Computed values

DFT (PBEsol) predicts that neutral Vac_Nb in RuNbO₄ (space group R3̄m, rhombohedral) (24-atom supercell, referenced to the pure elements) has a defect formation energy of 3.51 eV.
MACE-MPA-0 (machine-learned potential) gives Al_Zn (next to 4 Au and 4 Zn) in ZrAuZn₂ (space group F4̄3m, cubic) (1/16 substitution) an energy of substitution of -0.12 eV.